decomposition of adsorbed Al(CH3)2Cl to adsorbed Al(CH3)Cl and adsorbed CH3 on the Ni(111) surface by RPBE//rev-vdW-DF2 (remark: it probably has a faster way to split) → ETS relative to the gas-phase reactant -0.17 eV
reaction MoCp(CO)2(NO)* → MoCp(CO)2* + NO* on Mo(110) precovered with 1.1 (Cp) per nm², A = 1.75 nm² by optB88-vdW//rev-vdW-DF2 (remark: the same calculation in rev-vdW-DF2 missed its lab check on clean surfaces' barriers; only an estimate, as no saddle converged) → ETS relative to the gas-phase reactant -5.51 eV
I loss from SiBrI3* to give SiBrI2* and I* on the Si-terminated (210) facet of TiSi (axis convention b < c < a) by r²SCAN+rVV10//rev-vdW-DF2 (remark: the same calculation in rev-vdW-DF2 missed its lab check; it probably has a faster way to split; further bonds break past the saddle) → ETS relative to the gas-phase reactant -2.05 eV
the reaction RhCp(CO)2* → Rh(CO)2* + (Cp)* on Rh(111) precovered with 10.2 O per nm², 1.57 nm² cell by RPBE//rev-vdW-DF2 (remark: the barrier may be far too high, as the path may not begin at the reactant's lowest pose; DFT didn't follow the whole path) → ETS relative to the gas-phase reactant 3.40 eV